First-principles data

SSeW, sheet by DFT (PBE) → a 3.251 angstrom, ⟨d_NN⟩ 2.466 angstrom, thickness d from the bottommost to the topmost atom 3.254 angstrom, shortest Se nearest-neighbour distance 2.542 angstrom, largest Se–ligand distance in the first coordination shell 2.542 angstrom
Mg₃Sb in Pm3̄m, no. 221 by rSCAN → near-Fermi-level density of states (DOS, window half-width ≈ 0.2 eV) 0.382 states/eV per atom
HfNbO₆Pb₂ in P4/mmm, no. 123, shear strain of +6.75% between the [110] and [001] directions by CHGNet 0.3.0 (machine-learned potential) → strain energy 6.623 meV per atom, τ 2.393 GPa
Ca4Co13B4 in Cmmm by DFT (PBE) → maximum site-projected spin moment 1.640 μ_B
ordered Sn₀.₅Ge₀.₅O₂ in Cmmm, no. 65 by HSE06@PBE → calculated E_g 2.35 eV
C₃Ta₂V in C2/c, no. 15 by DFT (r2SCAN) → a 5.359 angstrom, length of lattice vector b 9.324 angstrom, cell length c 5.365 angstrom, mass per unit volume 11.78 g/cm³, ⟨d_NN⟩ 2.136 angstrom, conventional unit cell angle β 109.3 °
In2TeSe in P63mc by HSE06@PBE → calculated min. direct gap 0.676 eV
Ga₆InN₈Y in P4̄2m, no. 111 by GFN1-xTB (tight binding) → volume 13.0 Å³/atom
GaBNSb in R3m by DFT (PBEsol) → a 3.465 angstrom, cell length c 17.33 angstrom, mass per unit volume 5.978 g/cm³, ⟨d_NN⟩ 1.849 angstrom, shortest N nearest-neighbour distance 1.541 angstrom, largest N–ligand distance in the first coordination shell 1.541 angstrom
B₂C₂InNa in P3̄m1, no. 164 by PET-OMat-S (machine-learned potential) → c11 441.0 GPa, c12 122.9 GPa, c13 21.90 GPa, c33 134.8 GPa, c44 -47.45 GPa
YSc2InN4 in I-4m2 by DFT (PBEsol) → a 4.620 angstrom, cell length c 9.225 angstrom, mass per unit volume 5.897 g/cm³, ⟨d_NN⟩ 2.237 angstrom
AsCaITi in Pmm2, no. 25 by revPBE → near-Fermi-level density of states (DOS, window half-width ≈ 0.2 eV) 0.435 states/eV per atom, average Fermi velocity 1.670 10⁵ m/s, spin polarization near the Fermi level 99.43 %, maximum site-projected spin moment 1.695 μ_B